Simulation summary

With r²SCAN+rVV10, we obtain for the band of the torsion of OH bonded to Ga (mixed with the bend of OH bonded to In and Zr; 2 modes per cell) at the reacting site after the step O-ZrCl3* + H2O → O-ZrCl2(OH)* + HCl (earlier: ZrCl4 binds at O-H and loses Cl as HCl) on amorphous InGaZnO4 with 6.9 OH/nm² (simulation cell of 1.2 nm²) (remark: one small patch, and a learned potential made the glass; other bonds also changed, which the equation doesn't show; the product may have lower forms) a share of the named motion in the band of 39 %.
With r²SCAN+rVV10, we obtain for the band of the rock of NH2 bonded to Si (mixed with the Si-N stretch of NH2 bonded to Si; motion of the slab's own bonds; the lower in wavenumber of 2 such; one mode per cell) at the reacting site after the step N-H* + N-Hf(NH2)3* → (N)2Hf(NH2)2* + NH3 (earlier: HfCl4 binds at N-H and loses Cl as HCl, then NH3 replaces the grafted group's Cl with NH2, releasing HCl (three times)) on β-Si3N4(0001) with 6.0 NH2/nm² and 6.0 NH/nm² (simulation cell of 1.5 nm²) (remark: the product may have lower forms; less sure, as it couples to atoms that were held) a share of the named motion in the band of 43 %.
With r²SCAN+rVV10, we obtain for the band of the rock of CH3 bonded to Si (the highest in wavenumber of 3 such; 3 modes per cell) at the reacting site before the step O-SiMe3* + WF6 → O-WF5* + SiMe3F (earlier: SiMe3(NMe2) binds at O-H and loses NMe2 as HNMe2) on (101) surface of α-cristobalite SiO2 with 4.9 Q³ silanols/nm² (simulation cell of 1.6 nm²) a share of the named motion in the band of 68 %.
With r²SCAN+rVV10, we obtain for the band of the skeletal bend at CH bonded to two C and two Mo (mixed with the skeletal bend at CH bonded to two C and Mo; the lower in wavenumber of 2 such; one mode per cell) at the reacting site after the step C5H5* → C5H4* + H* (earlier: Cp is adsorbed alone) on bare Mo(110) (1.1 nm² cell) (remark: the product may have lower forms) a share of the named motion in the band of 41 %.
Calculations on the band of the rock of CH3 bonded to N (the highest in wavenumber of 3 such; one mode per cell) at the reacting site before the step SiMe3* → SiMe2* + Me* (earlier: SiMe3(NMe2) dissociates at its bond to NMe2) on adsorbate-free Ir(111) (simulation cell of 1.0 nm²) with r²SCAN+rVV10 yield a share of the named motion in the band of 74 %.
With r²SCAN+rVV10, we obtain for the band of the Si-Si stretch of Si bonded to three C and Si (mixed with the motion of the slab's own bonds; one mode per cell) at the reacting site after the step SiMe3Cl → SiMe3* + Cl* on pristine Si(100) in the p(2×2) asymmetric-dimer structure (simulation cell of 1.2 nm²) (remark: the product may have lower forms) a share of the named motion in the band of 55 %.
Calculations on the band of the antisymmetric Hf-O stretch of O bonded to three Hf and Ti (mixed with the Hf-O stretch of O bonded to Hf and Ti; Ti-O stretch of O bonded to three Hf and Ti; one mode per cell) at the reacting site after the step O-H* + TiCl4 → O-TiCl3* + HCl on hydroxylated (-111)-oriented monoclinic HfO2 surface with 2.3 × 10¹⁴ terminal and 2.3 × 10¹⁴ bridging OH per cm² (simulation cell of 1.3 nm²) with r²SCAN+rVV10 (remark: the product may have lower forms; less sure, as it couples to atoms that were held) yield a share of the named motion in the band of 34 %.
Calculations on the band of the skeletal bend at C bonded to O and Ru (mixed with the skeletal bend at Ru bonded to C and 9 Ru; 2 modes per cell) at the reacting site after the step CoCp(CO)2 → Co(C5H5)(CO)* + CO* on adsorbate-free Ru(0001) (simulation cell of 1.0 nm²) with r²SCAN+rVV10 (remark: the product may have lower forms) yield a share of the named motion in the band of 73 %.